DFT results

When a neutral copper vacancy (site 2 of 2) in monoclinic Ca-Mg-Cu compound CaMg$_6$Cu$_6$ in #12 (26-atom supercell) is calculated with HSE, the D(E) averaged from about 0.4 eV below to about 0.4 eV above E$_F$ is 0.351 states/eV per atom.